compound	symmetry	theory	result
Al4Si2O9HF3	Pc	r²SCAN	Bader partial charge averaged over Al sites 2.62 e; Bader partial charge averaged over H sites 0.60 e; Bader partial charge averaged over Si sites 3.33 e; Bader partial charge averaged over O sites -1.67 e; Bader partial charge averaged over F sites -0.91 e
Al4RhCa	Pmma	r²SCAN	Bader partial charge averaged over Ca sites 1.33 e; Bader partial charge averaged over Rh sites -4.60 e; Bader partial charge averaged over Al sites 0.82 e
Y2PtIn8	P4/mmm	r²SCAN	Bader partial charge averaged over Y sites 1.48 e; Bader partial charge averaged over Pt sites -1.33 e; Bader partial charge averaged over In sites -0.20 e
BaMn3P3O12	Imma	r2SCAN+U	Bader partial charge averaged over Ba sites 1.69 e; Bader partial charge averaged over Mn sites 1.72 e; Bader partial charge averaged over P sites 3.86 e; Bader partial charge averaged over O sites -1.54 e
OsNaCsO4	I-4	r²SCAN	Bader partial charge averaged over Cs sites 0.88 e; Bader partial charge averaged over Na sites 0.90 e; Bader partial charge averaged over Os sites 2.22 e; Bader partial charge averaged over O sites -1.00 e
Mg3GeN	Pm-3m	r²SCAN	Bader partial charge averaged over Mg sites 1.65 e; Bader partial charge averaged over Ge sites -2.40 e; Bader partial charge averaged over N sites -2.54 e
UNa2Se3	C2/m	r2SCAN+rVV10	Bader partial charge averaged over Na sites 0.86 e; Bader partial charge averaged over U sites 1.97 e; Bader partial charge averaged over Se sites -1.23 e
Pd4MgP2	Cmmm	r²SCAN	Bader partial charge averaged over Mg sites 1.65 e; Bader partial charge averaged over Pd sites -0.33 e; Bader partial charge averaged over P sites -0.16 e
DyCr4Al8	I4/mmm	r²SCAN	Bader partial charge averaged over Dy sites 1.48 e; Bader partial charge averaged over Cr sites -0.52 e; Bader partial charge averaged over Al sites 0.08 e
TbPd2Sn	Fm-3m	r²SCAN	Bader partial charge averaged over Tb sites 1.60 e; Bader partial charge averaged over Pd sites -0.82 e; Bader partial charge averaged over Sn sites 0.04 e
VInBr2F	P4/mmm	r2SCAN+U	Bader partial charge averaged over In sites 0.76 e; Bader partial charge averaged over V sites 1.50 e; Bader partial charge averaged over Br sites -0.72 e; Bader partial charge averaged over F sites -0.83 e
C7H8Cl2Pt	C2/c	r2SCAN+rVV10	Bader partial charge averaged over Pt sites 0.62 e; Bader partial charge averaged over C sites -0.05 e; Bader partial charge averaged over H sites 0.10 e; Bader partial charge averaged over Cl sites -0.53 e
NaBiWO8Se	I-4	r²SCAN	Bader partial charge averaged over Na sites 0.91 e; Bader partial charge averaged over Bi sites 2.17 e; Bader partial charge averaged over W sites 3.00 e; Bader partial charge averaged over Se sites 2.98 e; Bader partial charge averaged over O sites -1.13 e
SnPdIrSc	F-43m	r²SCAN	Bader partial charge averaged over Sc sites 1.62 e; Bader partial charge averaged over Ir sites -1.49 e; Bader partial charge averaged over Pd sites -0.68 e; Bader partial charge averaged over Sn sites 0.55 e
Zr5MnZn4	P4/mmm	r²SCAN	Bader partial charge averaged over Zr sites 1.09 e; Bader partial charge averaged over Mn sites -1.00 e; Bader partial charge averaged over Zn sites -1.11 e
Ir4Rh3Co	C2/m	r²SCAN	Bader partial charge averaged over Co sites 0.54 e; Bader partial charge averaged over Rh sites 0.04 e; Bader partial charge averaged over Ir sites -0.17 e
EuLi2SiO4	P3121	r²SCAN	Bader partial charge averaged over Li sites 0.89 e; Bader partial charge averaged over Eu sites 1.58 e; Bader partial charge averaged over Si sites 3.29 e; Bader partial charge averaged over O sites -1.66 e
Ga3Au4ScCa2	P-4m2	r²SCAN	Bader partial charge averaged over Ca sites 1.45 e; Bader partial charge averaged over Sc sites 1.56 e; Bader partial charge averaged over Au sites -1.25 e; Bader partial charge averaged over Ga sites 0.18 e
HgKBrF2	P21/m	r2SCAN+rVV10	Bader partial charge averaged over K sites 0.87 e; Bader partial charge averaged over Hg sites 1.08 e; Bader partial charge averaged over Br sites -0.45 e; Bader partial charge averaged over F sites -0.75 e
Ga2InZn6	P4/mmm	r²SCAN	Bader partial charge averaged over Zn sites 0.01 e; Bader partial charge averaged over In sites 0.37 e; Bader partial charge averaged over Ga sites -0.21 e
YRuGa3	Pm-3m	r²SCAN	Bader partial charge averaged over Y sites 1.61 e; Bader partial charge averaged over Ru sites -1.02 e; Bader partial charge averaged over Ga sites -0.20 e
Au2Se	Pn-3m	r2SCAN+rVV10	Bader partial charge averaged over Au sites 0.04 e; Bader partial charge averaged over Se sites -0.08 e
RaSr2P2O8	R-3m	r²SCAN	Bader partial charge averaged over Ra sites 1.68 e; Bader partial charge averaged over Sr sites 1.69 e; Bader partial charge averaged over P sites 3.85 e; Bader partial charge averaged over O sites -1.59 e
WTi2	P21/m	r²SCAN	Bader partial charge averaged over Ti sites 0.72 e; Bader partial charge averaged over W sites -1.44 e
C7H8O3	P21/c	r2SCAN+rVV10	Bader partial charge averaged over C sites 0.34 e; Bader partial charge averaged over H sites 0.15 e; Bader partial charge averaged over O sites -1.18 e
Ac4MgCr3O12	P-1	r2SCAN+U	Bader partial charge averaged over Mg sites 1.75 e; Bader partial charge averaged over Cr sites 1.92 e; Bader partial charge averaged over Ac sites 2.27 e; Bader partial charge averaged over O sites -1.38 e
NaLi2TiBr6	P1	r2SCAN+U+rVV10	Bader partial charge averaged over Na sites 0.87 e; Bader partial charge averaged over Li sites 0.91 e; Bader partial charge averaged over Ti sites 1.82 e; Bader partial charge averaged over Br sites -0.75 e
Ga3Ti4Sc2N3	C2/c	r²SCAN	Bader partial charge averaged over Sc sites 1.60 e; Bader partial charge averaged over Ti sites 1.46 e; Bader partial charge averaged over Ga sites -1.09 e; Bader partial charge averaged over N sites -1.93 e
CrCuKCl6	C2	r2SCAN+U+rVV10	Bader partial charge averaged over K sites 0.88 e; Bader partial charge averaged over Cu sites 1.05 e; Bader partial charge averaged over Cr sites 1.67 e; Bader partial charge averaged over Cl sites -0.60 e
Ga5ZnAg2	C2/m	r²SCAN	Bader partial charge averaged over Ag sites -0.24 e; Bader partial charge averaged over Zn sites 0.16 e; Bader partial charge averaged over Ga sites 0.07 e
C2H4N8O2Rb2	P21/c	r2SCAN+rVV10	Bader partial charge averaged over Rb sites 0.89 e; Bader partial charge averaged over C sites 1.04 e; Bader partial charge averaged over O sites -1.29 e; Bader partial charge averaged over N sites -0.47 e; Bader partial charge averaged over H sites 0.61 e
PtMgSr3O6	R-3c	r²SCAN	Bader partial charge averaged over Sr sites 1.59 e; Bader partial charge averaged over Mg sites 1.74 e; Bader partial charge averaged over Pt sites 1.42 e; Bader partial charge averaged over O sites -1.32 e